Simulation summary

formula; system; theory; remark; distance of the leaving Si from the Si under attack [Å]; distance between the attacked Si and the N of the molecule [Å]; r(N_mol···H_transferred) [Å]; leaving Si–transferred H separation [Å]
amorphous Si44O66 cell representing SiOₓ at x = 1.5; reaction Si-Si + NH3 → Si-NH2 + H-Si of one molecule with one Si-Si bond, at one 2.42 Å bond picked for a low transition state, with the attacked Si bonded to 2 O and 2 Si, and the leaving Si to 2 O and 2 Si at angles of 102°, 111° and 117° to the bond, in the product; r²SCAN+rVV10; the glass is a bond-switching model; 4.26; 1.69; 4.81; 1.49